First-principles data

The band of the Ga-O stretch of OH bonded to Ga (2 modes per cell) at the reacting site after the step O-HfCl3* + H2O → O-HfCl2(OH)* + HCl (earlier: HfCl4 binds at O-H and loses Cl as HCl) on amorphous InGaZnO4 surface model (OH coverage = 6.9 nm⁻²) (1.2 nm² supercell) was studied in rev-vdW-DF2 (remark: not checked against measurements; one small patch, and a learned potential made the glass; other bonds also changed, which the equation doesn't show; the product may have lower forms), where its out-of-plane IR intensity per cell equals 16 km/mol. An ordered monolayer of the carboxylic acid C7H6O2 (R-COOH → RCOO* + H*, R = phenyl, H* on a surface anion) on bare rutile SnO2(110) (2.33 molecules per nm², 1 per cell) was studied in BEEF-vdW on rev-vdW-DF2 geometries (remark: not checked against measurements; sensitive to the slab's thickness), where its grafting energy per molecule from the vapour onto the ungrafted surface (favourable when negative) equals -2.38 eV. The Na–O complex (NaCa–OF) in cubic CaF2 (calcium fluoride) [Fm-3m, No. 225] (charge +2, atom: F with 1 O at 1.43 Å, 1 Na at 2.56 Å and 2 Ca at 2.62 to 2.66 Å, 1.4 Å from the defect) was studied in r2SCAN (remark: HSE06 may give another structure), where its ground-state Bader charge of F equals -0.19 e. Within HSE06 ΔSCF on r2SCAN geometries, the C–Ta complex (CO–TaHf) in monoclinic HfO2 (charge -1, on the O site with 4 Hf at 2.14 to 2.25 Å, atom: C with 1 Ta at 1.96 Å and 3 Hf at 2.17 to 2.22 Å, part of the defect) (remark: such values missed their lab check) is found to have a C 1s core-level binding energy shift relative to interstitial C in charge state +4 of -11.75 eV. Within r2SCAN+rVV10//rev-vdW-DF2, Rh(CH2CHCH2)3* → Rh(CH2CHCH2)2* + CH2CHCH2* on NH-precovered Rh(111) (3.8 NH/nm²) (1.57 nm² surface supercell) (remark: the same calculation in rev-vdW-DF2 missed its lab check on clean surfaces' barriers; only an estimate, as no saddle converged; the slab's lower magnetic state isn't used) is found to have an activation energy from the adsorbed reactant of 0.65 eV. Within r2SCAN+rVV10, the reaction Al(CH3)3(g) → Al(CH3)2* + CH3* (dissociative adsorption) at the two atoms of one dimer (bare As and bare As) on c(4×4)β reconstruction of clean AlAs(001) (the block's centre dimer, cell area 1.28 nm²) (remark: its k-points omit Γ, so the gap may be too wide) is found to have an E_HOMO − E_vac of the slab before the reaction step of -5.33 eV and a pre-reaction slab LUMO (vs. vacuum) of -4.15 eV. a V_O–2H complex near the HfO2/Si(001) interface (1.1 Å inside the amorphous HfO2 layer from interface 1, the top (001) Si face) was studied in r2SCAN (remark: one site in one model; not checked against measurements), where its Eb relative to 2 free H atoms (positive if bound), at fixed charge q = 0 equals 4.78 eV, its Eb(2 H), free-atom reference, positive if bound, EF at EV(Si) equals 6.09 eV, its binding energy relative to 2 free H atoms (positive if bound), Fermi level at mid-gap of Si equals 5.33 eV and its energy released on binding 2 free H atoms, EF = E_CBM of Si equals 4.78 eV. Mg-substituted InAlP2 (P-4m2, 6.25% of Al atoms replaced, dopant density 6.8×10²⁰ cm⁻³) (ordered alloy, neutral dopants in a periodic supercell, undoped r2SCAN lattice parameters, without SOC) was studied in TASK on r2SCAN geometries (remark: the same calculation in HSE06 missed its lab check), where its optical (conductivity) effective mass of holes equals 0.667 m_e and its unscreened free-carrier plasma energy equals 1.19 eV. Within harmonic transition-state theory on RPBE//rev-vdW-DF2, the reaction Cu(iPr-amd)* → Cu(CH3CH(CH2)NC(CH3)NCH(CH3)CH3)* + H* on Al-terminated θ-CuAl2(001) precovered with 2.7 CH3CH(CH2)CH3 per nm² (1.83 nm² cell, iPr-amd: N,N'-diisopropylacetamidinate) (remark: the surface itself rearranges; counts from the reactant's rearranged layer; the search may have missed a lower arrangement of the layer; may be too fast, as any rise to the separated fragments isn't counted) is found to have a log10 of the probability of reaction per impinging gas molecule at 300 °C, provided the layer does not block it of -8.4. A surface O atom (bonded to 2 Ti, and to Si of the adsorbate; 0.7 Å below the adsorbate-free surface's top heavy atom) beside intact adsorbed SiHCl3 on hydroxylated anatase TiO2(001) slab with 4.7 terminally bound OH per nm² of surface (coverage = 0.78/nm2) was studied in r2SCAN+rVV10 (remark: the real surface's full reconstruction is left out), where its shortest O–Ti bond equals 2.05 Å, its longest O–Ti bond length equals 2.14 Å and its O–Si bond length to the adsorbate equals 1.65 Å. Within r2SCAN+rVV10, layered hexagonal AlN alloyed with B and Lu (4.17% and 4.17% of the cation sublattice, respectively), flat layers imposed (unstressed, disorder represented by a single Al44B2Lu2N48 quasirandom cell) is found to have a cell volume normalized per cation site of 19.67 Å3 and a c-to-a ratio of 1.292. the reaction HN(CH3)2* → N(CH3)2* + H* on Al-terminated γ-TiAl(110) precovered with 8.8 C per nm² (1.37 nm² surface supercell) was studied in optB88-vdW//rev-vdW-DF2 (remark: the same calculation in rev-vdW-DF2 missed its lab check on clean surfaces' barriers; the layer has a lower arrangement that the search missed; the surface itself rearranges; counts from the reactant's rearranged layer; may include a further rebuilding of the surface; the layer is metastable), where its ETS(covered) − ETS(clean), both relative to the gas phase equals -1.20 eV. Within PBEsol, diffusion of the Mo self-interstitial along the (103)[010] symmetric tilt grain boundary in C11b MoSi2 (remark: not checked against measurements) is found to have a migration barrier Em, [010] direction of 1.54 eV, a migration barrier Em, [-301] direction of 3.36 eV, a migration barrier along the easiest direction, referenced to bulk of 0.31 eV and a migration barrier in the easiest direction minus the bulk's, plus the segregation energy of -1.86 eV. The Ge–O complex (Ge_{Y}–O_{i}) in cubic Y2O3 [Ia-3, No. 206] (charge +2, spin 1/2, on the Y site with 6 O at a mean 2.28 Å, about C1 symmetry, nucleus: O with 1 O at 1.44 Å and 3 Y at 2.25 to 2.39 Å, 3.45 Å from the atom with the most spin) was studied in DD-PBE0 on HSE06 geometries, where its isotropic ¹⁷O hyperfine constant A_iso equals -1.05 MHz, its anisotropic part b of the ¹⁷O hyperfine interaction (A∥ = a_iso + 2b) equals -3.54 MHz, its ¹⁷O CQ equals -18.9 MHz and its net unpaired spin inside the atomic Voronoi polyhedron equals 0.013 electrons. Ta–O bond scission in TaO(OH)2-OTaO(OH)2, a molecular model of Ta2O5, via acidic hydrolysis with H3O⁺ in water (hydrolysis reaction, 2 additional explicit waters, etchant concentration 1 mol/L) was studied in ωB97M-V/SMD//B3LYP-D4 (remark: this method missed its lab check; no saddle was found, so a constrained structure stands in for it; includes the metal's uptake of water; the metal may hold too few waters; forms with a further bridge, which can be much lower, were left out), where its classical barrier height for Ta–O bond rupture relative to separated reactants equals -92.1 kJ mol⁻¹. Within rev-vdW-DF2//r2SCAN+rVV10, the etch step (*N)2SiF2 + HF(g) + HF(g) → (*N)SiF3 + *NH + HF(g) (HF breaking the Si-N back bond, with a second HF as the proton's relay; once the site has reacted with 1 HF; the site also has a dative bond to *NH2) on β-Si3N4(0001) with a NH2 coverage of 6.0 nm⁻² and a NH coverage of 6.0 nm⁻² (surface unit cell of 1.50 nm²) (remark: not checked against measurements; a proton is already shared or passed in the adsorbed state) is found to have a co-adsorption energy of both molecules before reaction (negative if bound) of -1.62 eV. Within r2SCAN, interstitial Ir in Si-rich a-SiN:H (13 at.% H) (net charge +3, Fermi energy at midgap, cell average over ground-state sites) (remark: not checked against measurements; the glass is a bond-switching model) is found to have a solution energy referenced to bulk Ir of 3.71 eV and a solution energy relative to a free Ir atom of -3.40 eV. the cleavage of CH3CH2I* into CH3CHI* and H* on the (0001) face of ruthenium predosed with 1.9 chd per square nanometre (1.59 nm² cell, chd: 1,3-cyclohexadiene) was studied in optB88-vdW//rev-vdW-DF2 (remark: the same calculation in rev-vdW-DF2 missed its lab check on clean surfaces' barriers; only an estimate, as no saddle converged; further bonds break past the saddle; the top lies below the separated reactants or products), where its activation energy from the adsorbed reactant equals 0.71 eV. Within PBEsol, the band of the antisymmetric C-H stretch of CH3 bonded to N (the 2nd highest in wavenumber of 3 such; 3 modes per cell) at the reacting site after the step Hf-O-H* + SiH(NMe2)3 → Hf-O-SiH(NMe2)2* + HNMe2 (earlier: HfCl4 binds at O-H and loses Cl as HCl, then H2O replaces the grafted group's Cl with OH, releasing HCl (three times)) on alpha-cristobalite SiO2 (101) surface carrying 4.9 × 10¹⁴ single silanols/cm² (1.6 nm² supercell) (remark: such values missed their lab check in r2SCAN+rVV10; the product may have lower forms) is found to have an intensity-weighted mean harmonic frequency of 2983 cm^-1. Within r2SCAN+rVV10, GaN with 33.3% cation-site Lu doping in the layered-hexagonal (h-BN-type) phase, layers held planar (epitaxially strained to the (0001) plane of the wurtzite phase at +2% biaxial strain, single Ga32Lu16N48 SQS) (remark: not checked against measurements) is found to have an energy relative to the wurtzite film of 250.0 meV per formula unit. An ordered monolayer of the thiol C2H6S (R-SH → RS* + H*, R = ethyl, H* on a surface anion) on bare wurtzite ZnO(10-10) (2.98 × 10¹⁴ molecules/cm², 1 per cell) was studied in BEEF-vdW on rev-vdW-DF2 geometries (remark: not checked against measurements), where its grafting energy per molecule from the vapour onto the ungrafted surface (favourable when negative) equals -1.85 eV. The band of the antisymmetric C-H stretch of CH3 bonded to Si (4 modes per cell) at the reacting site before the step O-H* + O-SiMe2(NMe2)* → (O)2SiMe2* + HNMe2 (earlier: SiMe2(NMe2)2 binds at O-H and loses NMe2 as HNMe2) on OH-terminated α-Al2O3(0001) with 15.3 bridging OH nm⁻² (1.4 nm² supercell) was studied in r2SCAN+rVV10 (remark: such values missed their lab check in r2SCAN+rVV10), where its intensity-weighted mean harmonic frequency equals 3083 cm^-1, its Morse-corrected vibrational frequency equals 2955 cm^-1 and its ν̃_harm with H replaced by ²H equals 2280 cm^-1. Within rev-vdW-DF2, the reaction MoO2(acac)2* → MoO2(CH3C(O)CHC(CH2)O)(acac)* + H* on Mo(321) precovered with 7.8 O per nm² (1.67 nm² cell, acac: acetylacetonate) is found to have a dTS(C-H), breaking bond of 1.51 Å, a modulus of the imaginary harmonic frequency of the transition structure on a rigid slab of 958 cm^-1, a Bader charge on the adsorbate in the transition state (net) of -2.17 e and a change in forward activation energy on including zero-point energy of -0.13 eV. Within DD-PBE0 on HSE06 geometries, K on the Ga site (KGa) in monoclinic Ga2O3 (charge +2, spin 2, on the Ga site with 4 O at a mean 1.84 Å, about C1 symmetry, nucleus: Ga with 6 O at 1.87 to 2.10 Å, 5.03 Å from the atom with the most spin) (remark: a lower, rearranged state exists; the ground state is unsure) is found to have a ⁶⁹Ga nuclear quadrupole coupling eQV_zz/h of -25.1 MHz and a net unpaired spin inside the atomic Voronoi polyhedron of -0.011 electrons.